Relaxed structures from a DFT study of these cases:
- TiCl4 adsorbed on a full inhibitor layer of acetylacetone (enol) (bound by Hacac + OH* → C5H7O2* + H2O; 2.0 per nm²) on amorphous TiO2 with 4.1 OH per nm²
- the reaction O-H* + TiCl4 → O-TiCl3* + HCl at a full inhibitor layer of acetylacetone (enol) (bound by Hacac + OH* → C5H7O2* + H2O; 2.0 per nm²) on amorphous TiO2 with 4.1 OH per nm²
- TiCl4 adsorbed on a full inhibitor layer of acetylacetone (enol) (bound by Hacac + OH* → C5H7O2* + H2O; 2.0 per nm²), less one molecule per cell, on amorphous TiO2 with 4.1 OH per nm²
- the reaction O-H* + TiCl4 → O-TiCl3* + HCl at a full inhibitor layer of acetylacetone (enol) (bound by Hacac + OH* → C5H7O2* + H2O; 2.0 per nm²), less one molecule per cell, on amorphous TiO2 with 4.1 OH per nm²
- the reaction [C5H7O2]* + TiCl4 → Cl* + [C5H7O2]TiCl3* at a full inhibitor layer of acetylacetone (enol) (bound by Hacac + OH* → C5H7O2* + H2O; 2.0 per nm²), less one molecule per cell, on amorphous TiO2 with 4.1 OH per nm²

They can include metastable forms and reference structures, such as a clean host or a free molecule. Learned potentials proposed many of the starting structures, and made any amorphous part.

A slab (C10Cl3H17O77Ti37), relaxed in r2SCAN+rVV10 with the first 47 atoms held:
144
Lattice="13 0 0 -6.5 11.2583 0 0 0 27.5" pbc="T T F"
O 7.145 3.862 6
O -3.152 5.491 6.403
O 4.19 3.112 6.476
O 3.922 0.177 6.751
Ti 8.773 4.061 6.781
O -2.293 8.465 6.923
O 9.6 2.466 7.042
Ti 5.65 3.967 7.069
Ti -2.344 6.75 7.476
Ti 3.905 1.723 7.724
O 5.365 5.664 7.66
Ti -2.189 10.043 7.885
O -0.652 6.258 7.987
Ti 9.406 1.253 8.396
O 8.118 4.448 8.43
O 4.618 8.38 8.356
O 4.009 11.092 8.418
O 5.609 2.754 8.466
O 7.615 0.843 8.588
O 2.293 1.978 8.579
O -0.467 9.516 8.633
O -3.709 9.711 8.83
Ti 5.281 6.845 9.042
O 4.681 0.531 9.054
O -3.212 6.684 9.059
O 7.301 7.459 9.077
O 1.489 4.777 9.332
O 6.505 10.214 9.357
Ti 4.756 9.804 9.48
Ti 6.247 1.338 9.596
Ti 8.244 5.801 9.605
Ti 0.101 5.889 9.558
Ti -5.105 9.102 9.731
O 9.809 2.031 9.945
O 3.756 6.204 9.909
Ti 1.299 1.832 10.098
Ti 0.307 9.35 10.187
O 2.165 9.78 10.227
O -0.526 1.768 10.281
O 6.402 5.481 10.282
O 0.693 7.411 10.531
Ti 2.87 4.807 10.566
O -1.097 5.112 10.661
O 4.293 3.589 10.766
O 5.373 8.192 10.752
O -0.17 11.157 10.923
O 1.778 0.325 10.963
O 6.782 2.535 11.131
Ti 10.978 1.455 11.206
O 8.888 5.038 11.157
O -1.41 9.009 11.238
O 1.811 3.086 11.329
O 4.404 10.758 11.271
Ti 5.827 4.222 11.424
O -4.426 8.885 11.476
Ti -2.457 4.994 11.827
Ti 2.654 10.16 11.942
O 1.946 5.502 12.109
O 8.81 0.77 12.177
O 10.693 3.102 12.157
O 4.673 5.548 12.304
Ti 1.521 7.3 12.291
Ti 5.077 7.471 12.349
O 3.118 8.1 12.275
Ti -2.822 8.648 12.323
O 0.932 9.343 12.402
O -2.491 6.817 12.484
Ti 2.124 0.055 12.742
Ti -0.711 10.429 12.66
Ti 7.504 1.862 12.786
O -2.682 10.663 12.773
O 6.8 6.954 12.98
O 11.867 1.23 13.136
Ti 1.885 3.408 13.192
O 6.32 3.888 13.344
O 5.526 9.006 13.32
O 2.166 1.642 13.532
O 6.405 0.663 13.575
O -2.142 4.844 13.768
O 3.472 10.306 13.805
O -5.66 10.457 13.8
Ti 5.385 10.8 13.83
Ti -1.446 3.093 13.88
O 0.583 6.914 13.942
O -1.165 9.05 13.87
O 0.285 3.683 13.965
Ti 7.261 8.345 14.022
Ti 4.745 5.022 14.125
H 0.38 5.976 14.094
O -3.817 8.231 14.057
O 3.255 4.018 14.213
O 8.382 2.619 14.261
Ti -2.931 6.535 14.386
O 4.375 6.795 14.444
O 8.567 5.643 14.934
Ti 7.454 4.266 15.014
O 1.434 9.087 15.183
Ti -0.319 8.244 15.306
H 7.649 0.28 15.426
O 10.837 2.658 15.471
Ti 2.942 9.874 15.506
O 5.891 4.992 15.615
O -1.686 6.986 15.557
O 6.583 7.974 15.625
O 4.948 10.999 15.631
O 8.481 0.342 15.928
Ti 9.194 2.162 16.084
Ti 4.953 7.228 16.194
H 5.563 11.119 16.374
O 3.894 8.654 16.504
O -0.851 9.71 16.481
O 8.063 3.427 16.587
H 2.627 3.207 16.681
O 3.533 5.837 16.716
O 0.463 7.441 17.023
H 5.915 0.958 17.211
H 1.502 4.438 17.229
C 2.423 3.915 17.491
C 3.558 4.883 17.558
C -0.326 10.135 17.578
O 9.912 1.678 17.814
O 5.704 6.71 17.921
C 5.723 0.236 18.009
Cl 0.093 1.051 18.03
C 0.857 8.037 18.066
H 4.641 0.218 18.16
C 0.563 9.392 18.339
H 2.296 3.355 18.416
Cl -1.398 4.363 18.406
C 4.589 4.719 18.494
C 5.614 5.645 18.635
Ti 11.288 2.199 18.7
H 2.709 7.299 18.746
H 6.217 0.564 18.921
H 1.349 6.208 19.034
H 7.627 5.251 19.107
C 1.66 7.251 19.052
H 4.559 3.869 19.161
H 0.936 9.822 19.258
C 6.698 5.462 19.645
H 1.576 7.656 20.058
H 6.851 6.39 20.196
H 6.491 4.644 20.331
Cl 10.934 1.783 20.836

A slab (C10Cl4H18O77Ti37), relaxed in r2SCAN+rVV10 with the first 47 atoms held:
146
Lattice="13 0 0 -6.5 11.2583 0 0 0 27.5" pbc="T T F"
O 7.145 3.862 6
O -3.152 5.491 6.403
O 4.19 3.112 6.476
O 3.922 0.177 6.751
Ti 8.773 4.061 6.781
O -2.293 8.465 6.923
O 9.6 2.466 7.042
Ti 5.65 3.967 7.069
Ti -2.344 6.75 7.476
Ti 3.905 1.723 7.724
O 5.365 5.664 7.66
Ti -2.189 10.043 7.885
O -0.652 6.258 7.987
Ti 9.406 1.253 8.396
O 8.118 4.448 8.43
O 4.618 8.38 8.356
O 4.009 11.092 8.418
O 5.609 2.754 8.466
O 7.615 0.843 8.588
O 2.293 1.978 8.579
O -0.467 9.516 8.633
O -3.709 9.711 8.83
Ti 5.281 6.845 9.042
O 4.681 0.531 9.054
O -3.212 6.684 9.059
O 7.301 7.459 9.077
O 1.489 4.777 9.332
O 6.505 10.214 9.357
Ti 4.756 9.804 9.48
Ti 6.247 1.338 9.596
Ti 8.244 5.801 9.605
Ti 0.101 5.889 9.558
Ti -5.105 9.102 9.731
O 9.809 2.031 9.945
O 3.756 6.204 9.909
Ti 1.299 1.832 10.098
Ti 0.307 9.35 10.187
O 2.165 9.78 10.227
O -0.526 1.768 10.281
O 6.402 5.481 10.282
O 0.693 7.411 10.531
Ti 2.87 4.807 10.566
O -1.097 5.112 10.661
O 4.293 3.589 10.766
O 5.373 8.192 10.752
O -0.17 11.157 10.923
O 1.778 0.325 10.963
O 6.78 2.571 11.084
Ti 10.99 1.428 11.198
O 8.896 5.03 11.15
O -1.414 8.986 11.227
O 1.805 3.081 11.348
O 4.393 10.728 11.277
Ti 5.803 4.254 11.435
O -4.387 8.781 11.424
Ti -2.456 4.943 11.83
Ti 2.673 10.119 11.947
O 8.769 0.71 12.145
O 1.966 5.526 12.096
O 10.678 3.054 12.16
O 4.703 5.614 12.332
Ti 1.512 7.303 12.303
O 3.127 8.139 12.347
Ti -2.827 8.583 12.322
Ti 5.076 7.531 12.383
O 0.925 9.33 12.392
O -2.477 6.762 12.513
Ti -0.752 10.366 12.638
Ti 2.151 0.074 12.732
Ti 7.438 1.789 12.666
O -2.701 10.607 12.745
O 6.816 7.042 13.027
O 11.931 1.211 13.076
Ti 1.876 3.377 13.221
O 6.235 3.873 13.346
O 6.252 0.687 13.486
O 5.461 9.004 13.497
O 2.189 1.637 13.597
O -5.588 10.334 13.625
O -2.142 4.778 13.774
O -1.203 9.004 13.843
Ti -1.455 3.013 13.884
O 0.551 6.872 13.905
Ti 5.425 10.833 13.916
O 0.279 3.648 13.979
H 0.283 5.942 14.004
O 3.477 10.518 13.993
O 8.316 2.586 14.112
O -3.844 8.155 14.058
Ti 7.279 8.377 14.094
O 3.228 4.067 14.243
Ti 4.756 4.991 14.155
Ti -2.959 6.441 14.39
O 4.432 6.803 14.511
O 8.48 5.506 14.742
H 7.089 0.378 14.93
Ti 7.403 4.15 15.023
O 1.336 9.032 15.135
Ti -0.359 8.205 15.308
O 10.732 2.457 15.373
O -1.669 6.878 15.512
O 7.83 0.375 15.571
Ti 2.665 10.086 15.577
O 5.714 11.194 15.623
O 5.838 4.85 15.664
Ti 9.02 1.9 15.793
O 6.635 8.064 15.862
Ti 4.813 7.386 16.193
O 3.828 8.829 16.361
O -0.99 9.685 16.412
H 6.01 10.674 16.399
O 8.092 3.216 16.523
Cl -4.203 9.992 16.663
H 2.712 3.503 16.785
O 9.738 0.36 16.852
H 5.338 0.906 16.934
O 3.554 6.072 16.907
H 10.688 0.36 17.036
O 0.411 7.522 17.083
Cl 8.878 6.614 17.45
C -0.444 10.227 17.437
H 1.569 4.604 17.523
C 2.53 4.109 17.679
Ti 7.575 8.445 17.69
C 5.514 0.304 17.827
C 3.612 5.128 17.767
O 5.848 6.938 17.987
C 0.839 8.23 18.044
C 0.541 9.597 18.193
H 4.545 0.152 18.313
Cl 5.854 9.903 18.347
H 6.181 0.829 18.509
H 2.495 3.459 18.55
C 4.616 5.058 18.728
C 5.659 5.976 18.838
H 2.74 7.704 18.803
H 1.479 6.5 19.118
C 1.691 7.566 19.081
H 0.941 10.118 19.051
H 4.57 4.266 19.46
H 7.615 5.747 19.624
Cl -4.582 8.724 19.777
C 6.593 5.876 19.988
H 1.546 8.016 20.062
H 6.585 6.814 20.547
H 6.324 5.052 20.643

A slab (C10Cl4H18O77Ti37), relaxed in r2SCAN+rVV10 with the first 47 atoms held:
146
Lattice="13 0 0 -6.5 11.2583 0 0 0 27.5" pbc="T T F"
O 7.145 3.862 6
O -3.152 5.491 6.403
O 4.19 3.112 6.476
O 3.922 0.177 6.751
Ti 8.773 4.061 6.781
O -2.293 8.465 6.923
O 9.6 2.466 7.042
Ti 5.65 3.967 7.069
Ti -2.344 6.75 7.476
Ti 3.905 1.723 7.724
O 5.365 5.664 7.66
Ti -2.189 10.043 7.885
O -0.652 6.258 7.987
Ti 9.406 1.253 8.396
O 8.118 4.448 8.43
O 4.618 8.38 8.356
O 4.009 11.092 8.418
O 5.609 2.754 8.466
O 7.615 0.843 8.588
O 2.293 1.978 8.579
O -0.467 9.516 8.633
O -3.709 9.711 8.83
Ti 5.281 6.845 9.042
O 4.681 0.531 9.054
O -3.212 6.684 9.059
O 7.301 7.459 9.077
O 1.489 4.777 9.332
O 6.505 10.214 9.357
Ti 4.756 9.804 9.48
Ti 6.247 1.338 9.596
Ti 8.244 5.801 9.605
Ti 0.101 5.889 9.558
Ti -5.105 9.102 9.731
O 9.809 2.031 9.945
O 3.756 6.204 9.909
Ti 1.299 1.832 10.098
Ti 0.307 9.35 10.187
O 2.165 9.78 10.227
O -0.526 1.768 10.281
O 6.402 5.481 10.282
O 0.693 7.411 10.531
Ti 2.87 4.807 10.566
O -1.097 5.112 10.661
O 4.293 3.589 10.766
O 5.373 8.192 10.752
O -0.17 11.157 10.923
O 1.778 0.325 10.963
O 6.78 2.571 11.083
Ti 10.99 1.429 11.199
O 8.897 5.03 11.15
O -1.413 8.987 11.229
O 1.804 3.081 11.349
O 4.392 10.728 11.277
Ti 5.804 4.254 11.435
O -4.386 8.778 11.422
Ti -2.455 4.943 11.83
Ti 2.672 10.121 11.947
O 8.768 0.71 12.146
O 1.965 5.527 12.096
O 10.679 3.053 12.161
O 4.704 5.614 12.332
Ti 1.511 7.303 12.304
O 3.126 8.139 12.347
Ti -2.828 8.581 12.322
Ti 5.075 7.531 12.383
O 0.925 9.33 12.393
O -2.472 6.761 12.513
Ti -0.753 10.365 12.639
Ti 2.149 0.072 12.733
Ti 7.436 1.789 12.667
O -2.703 10.604 12.746
O 6.815 7.041 13.026
O 11.933 1.21 13.077
Ti 1.876 3.376 13.221
O 6.236 3.871 13.345
O 6.25 0.688 13.486
O 5.461 9.002 13.501
O 2.186 1.636 13.597
O -5.587 10.33 13.627
O -2.143 4.776 13.775
O -1.201 9.007 13.848
Ti -1.454 3.012 13.885
O 0.549 6.87 13.906
Ti 5.426 10.832 13.918
O 0.28 3.649 13.982
H 0.289 5.939 14.008
O 3.478 10.519 13.995
O 8.316 2.585 14.113
O -3.845 8.152 14.054
Ti 7.279 8.373 14.098
O 3.23 4.064 14.24
Ti 4.756 4.989 14.153
Ti -2.958 6.439 14.389
O 4.43 6.8 14.511
O 8.478 5.506 14.737
H 7.088 0.374 14.934
Ti 7.404 4.149 15.023
O 1.338 9.029 15.137
Ti -0.358 8.204 15.309
O 10.733 2.454 15.373
O -1.675 6.882 15.515
O 7.828 0.372 15.575
Ti 2.666 10.085 15.578
O 5.718 11.19 15.626
O 5.837 4.847 15.663
Ti 9.021 1.899 15.794
O 6.634 8.051 15.864
Ti 4.81 7.383 16.193
O 3.83 8.83 16.363
O -0.98 9.674 16.429
H 6.014 10.666 16.4
O 8.094 3.216 16.523
Cl -4.187 9.948 16.664
H 2.727 3.495 16.768
O 9.74 0.36 16.852
O 3.545 6.075 16.901
H 10.691 0.361 17.028
H 5.412 0.911 16.983
O 0.42 7.502 17.077
H 1.559 4.601 17.455
Cl 8.857 6.571 17.462
C -0.433 10.206 17.461
C 2.514 4.109 17.649
Ti 7.574 8.416 17.695
C 3.595 5.128 17.756
C 5.524 0.278 17.864
O 5.836 6.928 17.991
C 0.847 8.199 18.045
C 0.552 9.567 18.207
H 4.525 0.126 18.284
Cl 5.87 9.895 18.345
H 2.452 3.468 18.525
H 6.156 0.769 18.601
C 4.593 5.053 18.724
C 5.638 5.966 18.841
H 2.738 7.726 18.868
H 1.523 6.449 19.061
C 1.685 7.523 19.086
H 0.952 10.077 19.072
H 4.538 4.261 19.456
H 7.59 5.733 19.636
Cl -4.579 8.694 19.781
C 6.567 5.862 19.995
H 1.473 7.913 20.08
H 6.293 5.035 20.645
H 6.556 6.797 20.557

A slab (C10Cl3H17O77Ti37), relaxed in r2SCAN+rVV10 with the first 47 atoms held:
144
Lattice="13 0 0 -6.5 11.2583 0 0 0 27.5" pbc="T T F"
O 7.145 3.862 6
O -3.152 5.491 6.403
O 4.19 3.112 6.476
O 3.922 0.177 6.751
Ti 8.773 4.061 6.781
O -2.293 8.465 6.923
O 9.6 2.466 7.042
Ti 5.65 3.967 7.069
Ti -2.344 6.75 7.476
Ti 3.905 1.723 7.724
O 5.365 5.664 7.66
Ti -2.189 10.043 7.885
O -0.652 6.258 7.987
Ti 9.406 1.253 8.396
O 8.118 4.448 8.43
O 4.618 8.38 8.356
O 4.009 11.092 8.418
O 5.609 2.754 8.466
O 7.615 0.843 8.588
O 2.293 1.978 8.579
O -0.467 9.516 8.633
O -3.709 9.711 8.83
Ti 5.281 6.845 9.042
O 4.681 0.531 9.054
O -3.212 6.684 9.059
O 7.301 7.459 9.077
O 1.489 4.777 9.332
O 6.505 10.214 9.357
Ti 4.756 9.804 9.48
Ti 6.247 1.338 9.596
Ti 8.244 5.801 9.605
Ti 0.101 5.889 9.558
Ti -5.105 9.102 9.731
O 9.809 2.031 9.945
O 3.756 6.204 9.909
Ti 1.299 1.832 10.098
Ti 0.307 9.35 10.187
O 2.165 9.78 10.227
O -0.526 1.768 10.281
O 6.402 5.481 10.282
O 0.693 7.411 10.531
Ti 2.87 4.807 10.566
O -1.097 5.112 10.661
O 4.293 3.589 10.766
O 5.373 8.192 10.752
O -0.17 11.157 10.923
O 1.778 0.325 10.963
O 6.782 2.565 11.095
Ti 10.993 1.442 11.216
O 8.884 5.045 11.16
O -1.41 8.992 11.232
O 4.382 10.737 11.27
O 1.808 3.08 11.351
Ti 5.813 4.246 11.426
O -4.387 8.773 11.433
Ti -2.463 4.96 11.83
Ti 2.67 10.142 11.954
O 10.665 3.08 12.147
O 1.956 5.525 12.098
O 8.766 0.739 12.162
O 4.69 5.575 12.33
Ti 1.498 7.301 12.301
O 3.114 8.121 12.318
Ti -2.812 8.588 12.33
Ti 5.036 7.506 12.359
O 0.922 9.339 12.404
O -2.46 6.774 12.517
Ti -0.742 10.394 12.633
Ti 2.147 0.074 12.726
Ti 7.456 1.835 12.701
O -2.689 10.625 12.749
O 6.826 6.975 12.959
O 11.879 1.259 13.106
Ti 1.844 3.374 13.219
O 6.277 3.878 13.354
O 6.273 0.71 13.492
O 5.454 8.916 13.491
O -5.599 10.303 13.545
O 2.105 1.632 13.61
O -2.236 4.771 13.783
Ti -1.469 2.999 13.884
O 0.545 6.885 13.922
Ti 7.279 8.348 13.95
O -1.199 9.021 13.853
O 3.418 10.43 13.937
Ti 5.419 10.804 13.942
O 0.244 3.705 13.958
H 0.303 5.95 14.033
Ti 4.759 4.933 14.134
O -3.848 8.156 14.058
O 8.348 2.634 14.154
O 3.239 4.009 14.231
Ti -2.959 6.433 14.408
O 4.365 6.743 14.487
H 7.125 0.373 14.951
O 8.491 5.6 15.019
Ti 7.432 4.185 15.089
O 1.333 9.04 15.212
Ti -0.363 8.233 15.307
O 10.74 2.505 15.419
O -1.708 6.907 15.538
O 7.875 0.375 15.581
Ti 2.712 10.087 15.564
O 5.583 10.968 15.579
O 5.828 4.852 15.672
Ti 9.05 1.914 15.825
O 6.628 8.031 15.791
Ti 4.733 7.315 16.155
O 3.824 8.771 16.423
O -1.017 9.699 16.429
O 8.077 3.211 16.571
Cl -4.343 10.246 16.585
H 10.828 0.307 16.726
O 9.848 0.354 16.793
O 3.51 6.006 16.919
H 5.506 0.956 16.973
H 2.857 3.345 16.989
O 0.357 7.504 17.104
Ti 7.409 8.612 17.352
H 1.613 4.459 17.522
C -0.492 10.214 17.48
C 2.584 4.04 17.791
C 3.61 5.117 17.828
C 5.498 0.31 17.853
O 5.816 6.968 17.893
Cl -3.988 7.261 18.024
C 0.757 8.191 18.087
H 4.457 0.211 18.173
C 0.448 9.554 18.264
H 6.086 0.764 18.648
H 2.526 3.49 18.728
C 4.61 5.151 18.801
C 5.631 6.095 18.833
H 2.649 7.65 18.854
Cl 6.361 9.712 18.978
H 1.387 6.437 19.124
C 1.598 7.505 19.121
H 0.831 10.057 19.141
H 4.582 4.416 19.591
H 7.524 5.652 19.661
C 6.582 6.107 19.978
H 1.443 7.926 20.113
H 6.806 7.131 20.274
H 6.184 5.547 20.821
